formula; case; theory; remark; result; experimental value
vacancy on the W sublattice paired with a neighbouring H adatom in free-standing monolayer 2H-WS2; -; r²SCAN+rVV10 + SOC; such values missed their lab check; "transition level above valence band (+1/0) -0.06 eV; transition level below conduction band (+1/0) 1.77 eV; transition level relative to the vacuum level (+1/0) -5.78 eV; transition level above valence band (0/-1) 0.95 eV; transition level below conduction band (0/-1) 0.76 eV; transition level relative to the vacuum level (0/-1) -4.77 eV"; -
wurtzite ZnO; substitutional silver impurity at the zinc site; DD-RSH-CAM; "less sure for a partly filled d or f shell; the host's gap may be too wide; this method missed its lab check"; "transition level above valence band (+1/0) 1.24 eV; transition level below conduction band (+1/0) 2.70 eV; transition level above valence band (0/-1) 2.01 eV; transition level below conduction band (0/-1) 1.93 eV"; ZnO (P63mc): defect level above the valence band = 0.2 eV (for Ag, acceptor, approximate), defect level below the conduction band = 0.23 eV (for Ag, acceptor, Zn site)